1. otherwise clean GaP(001)-2×4 with mixed dimers, reaction AsH2C(CH3)3(g) + CH3* → AsHC(CH3)3* + CH4(g) (exchange with a surface group; the molecule's H atom bonds to the surface group's C atom, and the rest of the molecule stays on the surface) at a surface Ga atom, with H bound to one P next to the site, in a cell of 2.36 nm²: rev-vdW-DF2//r2SCAN+rVV10 (remark: not checked against measurements) adsorption energy before reaction (negative if bound) -0.86 eV, reaction energy (from the separated reactants to the separated products) -1.12 eV, reaction energy (from the separated reactants to the adsorbed products, before desorption) -1.23 eV, desorption energy of the gaseous product 0.11 eV
2. a single Ir adatom at an A step (with a square microfacet) of Hf(0001): DFT (PBEsol) (remark: the same calculation in r2SCAN+rVV10 missed its lab check on barriers) hopping barrier on the upper terrace 0.480 eV, hopping barrier along the step's foot 0.819 eV, barrier for descending the step by a hop, from its upper edge 0.865 eV, Ehrlich-Schwoebel barrier by a hop (descent saddle less terrace saddle) 0.378 eV, barrier for descending the step by exchange, from its upper edge 0.569 eV, Ehrlich-Schwoebel barrier by exchange (descent saddle less terrace saddle) 0.082 eV
3. gas-phase dissociative ionization e⁻ + Sc(SiMe3)Cl2 → ScCl2 + SiMe3⁺ + 2 e⁻: CCSD(T)//ωB97X-D3(BJ) (remark: not checked against measurements) thermochemical threshold energy at 0 K 8.89 eV
4. reaction Ti(N(CH3)2)4* → Ti(N(CH3)2)3* + N(CH3)2* on Si-terminated C54-TiSi2(111) precovered with 8.8 Si per nm², supercell area of 1.82 nm²: RPBE//rev-vdW-DF2 (remark: the surface itself rearranges; the barrier may be far too high, as the path may not begin at the reactant's lowest pose; the search may have missed a lower arrangement of the layer) reverse activation barrier from the separately adsorbed products 1.07 eV
5. zinc-blende ZnTe, P_Te-Cl_Te complex, charge 0, Cs symmetry, local vibrational mode: the 5th highest of 9, mostly of atoms other than the defect's P and Cl, in a phonon gap: r2SCAN meta-GGA share of the mode's kinetic energy (on a Zn 2.33 Å from the defect's P, the higher in share of 2 such) 0.17, share of the mode's kinetic energy (on a Zn 2.33 Å from the defect's P, the lower in share of 2 such) 0.15, share of the mode's kinetic energy (on a Zn 2.34 Å from the defect's P) 0.12, share of the mode's kinetic energy (on a Zn 2.28 Å from the defect's P) 0.05
6. F elimination from adsorbed SiF4 to adsorbed SiF3 on Si-terminated Mo3Si(110) already carrying 14.8 F/nm², supercell area of 1.35 nm²: harmonic transition-state theory on r2SCAN+rVV10//rev-vdW-DF2 (remark: the same calculation in rev-vdW-DF2 missed its lab check on clean surfaces' barriers; the layer has a lower arrangement that the search missed; the barrier may be too high, as the path starts above the reactants' lowest state; the surface itself rearranges; counts from the reactant's rearranged layer; the top may be too high, as its layer is in a higher form than the reactant's; may include a further rebuilding of the surface) log10 of the reaction probability per collision from the gas (300 °C, if the layer doesn't block it) -23.2
7. wet chemical oxidation of the In-N bond in InN (cluster model InCl2(H2O)-NH2) by aqueous Br2, 1 M etchant, +3 explicit H2O, multi-step oxidation: ωB97M-V/SMD//B3LYP-D4 (remark: this method missed its lab check; includes the metal's uptake of water; the metal may hold too few waters) electronic energy of the product complex relative to the separated reactants -97.2 kJ/mol
8. reaction Co(CO)4* → Co(CO)3* + CO* on Co/Si-terminated CoSi(100) precovered with 12.8 H per nm², supercell area of 1.17 nm²: r2SCAN+rVV10//rev-vdW-DF2 (remark: the same calculation in rev-vdW-DF2 missed its lab check on clean surfaces' barriers; the slab's lower magnetic state isn't used; the clean surface's value is doubtful; further bonds break past the saddle) energy of the transition state less that on the clean surface, both relative to the gas 1.93 eV